Zn9Cu2Y3 [Immm]
functional: r2SCAN
nearest-neighbour Zn–Zn distance: 2.49 Å
Cu–Zn nearest-neighbor distance: 2.53 Å
Y–Zn nearest-neighbor distance: 2.98 Å

SnPd4Ca2Si3 [P-4m2]
functional: r2SCAN
Pd–Si nearest-neighbor distance: 2.39 Å
Pd–Sn nearest-neighbor distance: 2.63 Å
Ca–Pd nearest-neighbor distance: 3.19 Å

La5Cu4Ag [P4/mmm]
functional: r2SCAN
La–Cu nearest-neighbor distance: 3.14 Å
La–Ag nearest-neighbor distance: 3.30 Å

Ba2Li7 [R-3m]
functional: r2SCAN
nearest-neighbour Li–Li distance: 3.06 Å
Li–Ba nearest-neighbor distance: 3.81 Å

Pd8AgZn2 [C2/m]
functional: r2SCAN
Pd–Zn nearest-neighbor distance: 2.62 Å
Pd–Ag nearest-neighbor distance: 2.72 Å

NpNaRbBr6 [P-31c]
functional: r²SCAN+U
Np–Br nearest-neighbor distance: 2.78 Å
Na–Br nearest-neighbor distance: 2.96 Å
Rb–Br nearest-neighbor distance: 3.44 Å

RbAgScCl6 [C2]
functional: r²SCAN+rVV10
Sc–Cl nearest-neighbor distance: 2.41 Å
Ag–Cl nearest-neighbor distance: 2.46 Å
Rb–Cl nearest-neighbor distance: 3.22 Å

Bi5Ba8Te [I-4]
functional: r²SCAN+rVV10
Ba–Bi nearest-neighbor distance: 3.53 Å
Ba–Te nearest-neighbor distance: 3.53 Å

C10H8AgN2O10V4 [P-1]
functional: r²SCAN+rVV10
C–H nearest-neighbor distance: 1.08 Å
C–N nearest-neighbor distance: 1.34 Å
nearest-neighbour C–C distance: 1.38 Å
V–O nearest-neighbor distance: 1.58 Å
Ag–N nearest-neighbor distance: 2.10 Å

PtPd6Mn [Fm-3m]
functional: r2SCAN
Mn–Pd nearest-neighbor distance: 2.76 Å
Pd–Pt nearest-neighbor distance: 2.76 Å

BaScPt2Al [I-4m2]
functional: r2SCAN
Pt–Al nearest-neighbor distance: 2.65 Å
Sc–Pt nearest-neighbor distance: 2.65 Å
Ba–Pt nearest-neighbor distance: 3.40 Å

Ba3Sb2Se7 [C2/c]
functional: r²SCAN+rVV10
nearest-neighbour Se–Se distance: 2.37 Å
Sb–Se nearest-neighbor distance: 2.54 Å
Ba–Se nearest-neighbor distance: 3.27 Å

CoFe6 [R-3]
functional: r2SCAN
Fe–Co nearest-neighbor distance: 2.45 Å

CaGeO3 [R-3]
functional: r2SCAN
Ge–O nearest-neighbor distance: 1.89 Å
Ca–O nearest-neighbor distance: 2.24 Å

Al8Ir2Fe [Immm]
functional: r2SCAN
Fe–Al nearest-neighbor distance: 2.49 Å
Ir–Al nearest-neighbor distance: 2.56 Å

AlAgBr2Cl2 [P1]
functional: r²SCAN+rVV10
Al–Cl nearest-neighbor distance: 2.15 Å
Al–Br nearest-neighbor distance: 2.31 Å
Ag–Cl nearest-neighbor distance: 2.59 Å

Rb2SeO4 [Pnma]
functional: r2SCAN
Se–O nearest-neighbor distance: 1.64 Å
Rb–O nearest-neighbor distance: 2.83 Å

Mo2MnS4 [C2/m]
functional: r2SCAN
Mo–S nearest-neighbor distance: 2.37 Å
Mn–S nearest-neighbor distance: 2.52 Å

Cs2RbGe2Br7 [C2/m]
functional: r²SCAN+rVV10
Ge–Br nearest-neighbor distance: 2.58 Å
Cs–Br nearest-neighbor distance: 3.57 Å
Rb–Br nearest-neighbor distance: 3.81 Å

Pt3AgZn2 [P4/mmm]
functional: r2SCAN
Pt–Zn nearest-neighbor distance: 2.62 Å
nearest-neighbour Ag–Ag distance: 2.85 Å

W3V8Ti [P3m1]
functional: r2SCAN
nearest-neighbour V–V distance: 2.44 Å
V–W nearest-neighbor distance: 2.84 Å
Ti–V nearest-neighbor distance: 2.88 Å

CePd2P2 [I4/mmm]
functional: r2SCAN
nearest-neighbour P–P distance: 2.24 Å
Pd–P nearest-neighbor distance: 2.49 Å
Ce–P nearest-neighbor distance: 3.13 Å

ZnICl [Cmmm]
functional: r²SCAN+rVV10
Zn–Cl nearest-neighbor distance: 2.30 Å
Zn–I nearest-neighbor distance: 2.59 Å

Co2FeV2 [Cmc21]
functional: r2SCAN
nearest-neighbour Co–Co distance: 2.40 Å
V–Co nearest-neighbor distance: 2.40 Å
V–Fe nearest-neighbor distance: 2.40 Å